DFT results

ωB97X-D3(BJ) gives the gas-phase TS for protolytic formation of Rh(CH₂CHCH₂)₂(CH₃S) from Rh(CH₂CHCH₂)₃ and CH₃SH with release of CH₃CHCH₂ (reaction path with spin multiplicity 1) a magnitude of the imaginary vibrational frequency of 1236 cm⁻¹ and a Hirshfeld charge of the first reactant fragment of 0.00 e.
ωB97X-D3(BJ) gives the SiH₂Br₂ + BH₃ → SiH₃Br + BH₂Br ligand-exchange transition state in the gas phase (reaction path with spin multiplicity 1) a magnitude of the imaginary vibrational frequency of 183 cm⁻¹, a bond length d_Si–B of the additional bond between the two reacting species of 2.28 Å, a Mayer bond order of the extra silicon–boron bond connecting the two reactant fragments of 0.30 and a Hirshfeld charge of the first reactant fragment of 0.12 e.
ωB97X-D3(BJ) predicts that the transition state of the gas-phase ligand exchange Ir(acac)(cod) + AlCl3 → Ir(cod)Cl + Al(acac)Cl2 (singlet path, step 2 of 2; acac: acetylacetonate, cod: 1,5-cyclooctadiene) has a magnitude of the imaginary vibrational frequency of 55 cm⁻¹, a bond length d_Ir–Cl of the additional bond between the two reacting species of 3.02 Å, a Mayer bond order of the extra iridium–chlorine bond connecting the two reactant fragments of 0.15 and a Hirshfeld charge of the first reactant fragment of 0.25 e.
B3LYP-D4/C-PCM gives the first transition state in the aqueous cleavage of the Ti-N bond of Ti(OH)3-NHTi(OH)3 (a cluster model of the oxidised surface of a nitride of Ti) by Cl⁻ (3 further explicit waters, etchant at 1 mol/L, a path on which the metal first binds the new group; at this point: Ti-Cl forms) a magnitude of the imaginary vibrational frequency of 36 cm⁻¹ and a ∠(forming bond, bond to LG) of 77 deg.
ωB97X-D3(BJ) predicts that the transition state of the gas-phase abstraction SiHCl3 + GeH3 → SiHCl2 + GeH3Cl (doublet path) has a magnitude of the imaginary vibrational frequency of 405 cm⁻¹, a bond length d_Si–Ge of the additional bond between the two reacting species of 4.78 Å, a Mayer bond order of the extra silicon–germanium bond connecting the two reactant fragments of 0.15, a Hirshfeld charge of the first reactant fragment of -0.12 e and a fragment spin population of reactant 1 of 0.62.
ωB97X-D3(BJ) gives the transition state of the gas-phase reaction MoH2Cp2 + Si(NH2)4 → MoH2(NH2)Cp + Si(NH2)3(cyclo[CHCHCHCHCH]) (singlet path; second reactant: a molecular model of an amino group; surface modeled: silicon nitride) (remark: another of the model's groups binds in the highest saddle, which may lie too low) a magnitude of the imaginary vibrational frequency of 92 cm⁻¹, a bond length d_Mo–N of the additional bond between the two reacting species of 2.21 Å, a Mayer bond order of the extra molybdenum–nitrogen bond connecting the two reactant fragments of 0.55 and a Hirshfeld charge of the first reactant fragment of -0.04 e.
ωB97X-D3(BJ) predicts that the transition state of the gas-phase ligand exchange Ti(CH3)2Cp2 + BH3 → TiH(CH3)Cp2 + BH2CH3 (reaction path with spin multiplicity 1) has a magnitude of the imaginary vibrational frequency of 96 cm⁻¹, a bond length d_H–B of the additional bond between the two reacting species of 1.54 Å, a Mayer bond order of the extra hydrogen–boron bond connecting the two reactant fragments of 0.18 and a Hirshfeld charge of the first reactant fragment of 0.20 e.
ωB97X-D3(BJ) predicts that the transition state of the gas-phase protolysis Ru(Me-amd)2(CO)2 + (CH3)3CNH2 → Ru((CH3)3CNH)(Me-amd)(CO)2 + HMe-amd (singlet path; HMe-amd: N,N'-dimethylacetamidine, Me-amd: N,N'-dimethylacetamidinate) has a magnitude of the imaginary vibrational frequency of 552 cm⁻¹ and a Hirshfeld charge of the first reactant fragment of 0.09 e.
ωB97X-D3(BJ) gives the transition state of the gas-phase reaction Ru(EtCp)(dmpd) + Si(NH2)4 → Ru(dmpd)(NH2) + Si(NH2)3(cyclo[C(CH2CH3)CHCHCHCH]) (singlet path, step 2 of 2; second reactant: a molecular model of an amino group; surface modeled: silicon nitride; dmpd: 2,4-dimethylpentadienyl) (remark: another of the model's groups binds in the highest saddle, which may lie too low) a magnitude of the imaginary vibrational frequency of 127 cm⁻¹, a bond length d_Ru–N of the additional bond between the two reacting species of 2.18 Å, a Mayer bond order of the extra ruthenium–nitrogen bond connecting the two reactant fragments of 0.40 and a Hirshfeld charge of the first reactant fragment of 0.04 e.
ωB97X-D3(BJ) predicts that the transition state of the gas-phase ligand exchange Pt(CH3)2(cod) + Al(CH3)2Cl → Pt(CH3)(cod)Cl + Al(CH3)3 (singlet path; cod: 1,5-cyclooctadiene) has a magnitude of the imaginary vibrational frequency of 84 cm⁻¹ and a Hirshfeld charge of the first reactant fragment of 0.28 e.
ωB97X-D3(BJ) predicts that the transition state of the gas-phase oxidative addition Rh(EtCp) + H2O → RhH(EtCp)(OH) (reaction path with spin multiplicity 1) has a magnitude of the imaginary vibrational frequency of 1204 cm⁻¹ and a Hirshfeld charge of the first reactant fragment of 0.17 e.
ωB97X-D3(BJ) predicts that the transition state of the gas-phase reaction Hf(N(CH3)2)3Cp + Si(NH2)4 → Hf(N(CH3)2)3(NH2) + Si(NH2)3(cyclo[CHCHCHCHCH]) (singlet path; second reactant: a molecular model of an amino group; surface modeled: silicon nitride) (remark: another of the model's groups binds in the highest saddle, which may lie too low) has a magnitude of the imaginary vibrational frequency of 46 cm⁻¹, a bond length d_Hf–N of the additional bond between the two reacting species of 2.38 Å, a Mayer bond order of the extra hafnium–nitrogen bond connecting the two reactant fragments of 0.47 and a Hirshfeld charge of the first reactant fragment of -0.10 e.
ωB97X-D3(BJ) gives the transition state of the gas-phase ligand exchange MoCp2Cl2 + AlCl3 → MoCpCl3 + AlCpCl2 (triplet PES, step 1/2) a magnitude of the imaginary vibrational frequency of 48 cm⁻¹, a Hirshfeld charge of the first reactant fragment of 0.31 e and a fragment spin population of reactant 1 of 1.98.
ωB97X-D3(BJ) predicts that the gas-phase TS for protolytic formation of Pt(OH)₂(CO)₂ from Pt(CH₃)(OH)(CO)₂ and H₂O with release of CH₄ (reaction path with spin multiplicity 1) has a magnitude of the imaginary vibrational frequency of 1589 cm⁻¹ and a Hirshfeld charge of the first reactant fragment of 0.16 e.
ωB97X-D3(BJ) predicts that the transition state of the gas-phase abstraction Ru(acac)3 + OH → Ru(CH3C(O)CHC(CH2)O)(acac)2 + H2O (triplet path; acac: acetylacetonate) has a magnitude of the imaginary vibrational frequency of 1274 cm⁻¹, a Hirshfeld charge of the first reactant fragment of 0.12 e and a fragment spin population of reactant 1 of 1.37.
ωB97X-D3(BJ) predicts that the transition state of the gas-phase oxidative addition Ru(CH3)Cp(CO) + CH4 → RuH(CH3)2Cp(CO) (singlet pathway, elementary step 2 of 2) has a magnitude of the imaginary vibrational frequency of 693 cm⁻¹ and a Hirshfeld charge of the first reactant fragment of 0.08 e.
ωB97X-D3(BJ) gives the transition state of the gas-phase oxidative addition MoHCp(CO)2 + CH4 → MoH2(CH3)Cp(CO)2 (singlet path) a magnitude of the imaginary vibrational frequency of 805 cm⁻¹, a bond length d_C–H of the additional bond between the two reacting species of 1.91 Å, a Mayer bond order of the extra carbon–hydrogen bond connecting the two reactant fragments of 0.13 and a Hirshfeld charge of the first reactant fragment of 0.06 e.
ωB97X-D3(BJ) predicts that TS(Si(CH₃)₄ + H → Si(CH₂)(CH₃)₃ + H₂, gas-phase abstraction) (doublet PES) has a magnitude of the imaginary vibrational frequency of 1423 cm⁻¹, a Hirshfeld charge of the first reactant fragment of 0.03 e and a fragment spin population of reactant 1 of 0.60.
ωB97X-D3(BJ) gives the transition state of the gas-phase protolysis SiBr(NH2)3 + NH3 → Si(NH2)4 + HBr (singlet path, step 1 of 2) a magnitude of the imaginary vibrational frequency of 118 cm⁻¹ and a Hirshfeld charge of the first reactant fragment of -0.30 e.
ωB97X-D3(BJ) gives the transition state of the gas-phase oxidative addition Rh(EtCp) + PH3 → RhH(EtCp)(PH2) (triplet path, step 2 of 2) a magnitude of the imaginary vibrational frequency of 184 cm⁻¹, a Hirshfeld charge of the first reactant fragment of 0.10 e and a fragment spin population of reactant 1 of 1.50.
ωB97X-D3(BJ) predicts that the transition state of the gas-phase oxygen transfer Ir(C2H4)(acac) + N2O → IrO(C2H4)(acac) + N2 (triplet path; acac: acetylacetonate) has a magnitude of the imaginary vibrational frequency of 586 cm⁻¹, a bond length d_Ir–N of the additional bond between the two reacting species of 2.07 Å, a Mayer bond order of the extra iridium–nitrogen bond connecting the two reactant fragments of 0.52, a Hirshfeld charge of the first reactant fragment of 0.26 e and a fragment spin population of reactant 1 of 0.89.
ωB97X-D3(BJ) predicts that the transition state of the gas-phase ligand exchange Mo(N(CH3)2)4 + Al(CH3)3 → Mo(N(CH3)2)3(CH3) + Al(N(CH3)2)(CH3)2 (singlet path) has a magnitude of the imaginary vibrational frequency of 58 cm⁻¹ and a Hirshfeld charge of the first reactant fragment of 0.06 e.
ωB97X-D3(BJ) gives the transition state of the gas-phase ligand exchange WH2Cl4 + SiH4 → WH3Cl3 + SiH3Cl (singlet path) a magnitude of the imaginary vibrational frequency of 45 cm⁻¹, a bond length d_W–Si of the additional bond between the two reacting species of 2.97 Å, a Mayer bond order of the extra tungsten–silicon bond connecting the two reactant fragments of 0.25, a bond length d_Cl–Si of the additional bond between the two reacting species of 2.75 Å, a Mayer bond order of the extra chlorine–silicon bond connecting the two reactant fragments of 0.23 and a Hirshfeld charge of the first reactant fragment of -0.06 e.
ωB97X-D3(BJ) predicts that the SiHCl₂CH₃ + Al(CH₃)₃ → SiHCl(CH₃)₂ + Al(CH₃)₂Cl ligand-exchange transition state in the gas phase (reaction path with spin multiplicity 1) has a magnitude of the imaginary vibrational frequency of 168 cm⁻¹, a bond length d_Si–Al of the additional bond between the two reacting species of 2.81 Å, a Mayer bond order of the extra silicon–aluminum bond connecting the two reactant fragments of 0.15 and a Hirshfeld charge of the first reactant fragment of -0.06 e.